NaAcPb2S4 in Cccm | PET-OMat-S+D3(BJ) (machine-learned potential) | bulk modulus 54 GPa
YAu4Li2 in I4/mmm, on the lattice of YAu4Ag2 | DFT-PBEsol | reflectance at 589 nm 56.30 % | refractive index at 589 nm 2.380 | extinction coefficient at 589 nm 3.218 | refractive index at 193 nm 0.808 | extinction coefficient at 193 nm 1.661
Ge4Si5C3 in Pm | DFT-r2SCAN | lattice constant a 6.193 Å | lattice constant b 3.583 Å | lattice constant c 8.685 Å | density 4.025 g/cm³ | mean distance to the nearest neighbour 2.047 Å | β of the conventional cell 90.10 °
Y3FeIn5 in P-62m | DFT-HSE06 (remark: not the ground state) | calculated band gap 0.0 eV
Ruddlesden-Popper Sr2TiO4 in I4/mmm, +1.5% shear strain between [110] and [001] | DFT-PBEsol (remark: doubtful) | hole mass (harmonic mean over directions) 1.458 m_e
Ir2CuAl4 in R-3m, +0.5% biaxial strain in the (0001) plane | DFT-r2SCAN | volume 15 Å³/atom
Fe3Cd in Pm-3n | PET-OMat-S (machine-learned potential) | energy of formation 0.4 eV/atom
Y2OS2 in P4/nmm, on the lattice of Bi2OS2 | TASK (remark: doubtful) | hole mass (harmonic mean over directions) 1.215 m_e
PtRh3Al4 in Im-3m | DFT-PBEsol | volume 13 Å³/atom
MgFePd6 in P4/mmm | DFT-PBEsol (remark: without LO-TO splitting) | top optical phonon 269 cm-1
Ni6AlGaSi4 in P6/mmm | DFT-r2SCAN | calculated band gap 0.0 eV
TaTi4S6Se4 in P3m1 | DFT-HSE06 | calculated band gap 0.0 eV
KHg4Bi3 in P4/mmm, -4.5% biaxial strain in the (001) plane | HSE12s (remark: doubtful) | density of states within about 0.2 eV of the Fermi level 0.361 states/eV per atom
ZrTa3Si3Ge in Pm | PET-OMat-S (machine-learned potential) | shear modulus (Hill average) 75.73 GPa | Young's modulus (Hill average) 197.4 GPa | Poisson's ratio (Hill average) 0.303 | longitudinal speed of sound in a polycrystal 5.160 km/s | transverse speed of sound in a polycrystal 2.741 km/s | elastic Debye temperature 359.7 K
YMnRuGe2 in I-4m2 | MS-PBEl | net moment 0.6 μB/atom
ReTe2 in P-6m2 | rev-vdW-DF2 (remark: without LO-TO splitting) | top optical phonon 216 cm-1
La2HfO2 in I4/mmm | r²SCAN+SOC | volume 26 Å³/atom
K2FeFCl4 in P4/mmm | DFT (LDA) (remark: not the ground state) | net moment 0.6 μB/atom
In3GaPAs3 in Cm, -1% biaxial strain in the (001) plane | DFT-PBEsol | energy relative to the unstrained cell 1.846 meV/atom | mean in-plane stress, positive in tension -1.041 GPa
AgZnNbO4 in I-4, +1.5% biaxial strain in the (001) plane | DFT-HSE06 | calculated band gap 3.7 eV
CaMgPb2P4 in I-4 | DFT-PBEsol | energy of formation -0.1 eV/atom
MgPt2 in Fd-3m | DFT (LDA) | calculated band gap 0.0 eV
Pu4BiP3 in Pm-3m | DFT-PBEsol | elastic constant C44 25.21 GPa | largest spin moment on one atom 4.686 μB | Poisson's ratio (Hill average) 0.258 | longitudinal speed of sound in a polycrystal 3.635 km/s | transverse speed of sound in a polycrystal 2.076 km/s | elastic Debye temperature 237.0 K
Ba2NiO2F2 in I4/mmm | DFT-r2SCAN | energy of formation -2.8 eV/atom